compound  space group  method  mean density of states in a window of roughly ±0.2 eV centred on EF [states/eV per atom]  ⟨vF⟩ [10⁵ m/s]
WP  P6̄m2, #187  revTPSS  0.374  6.958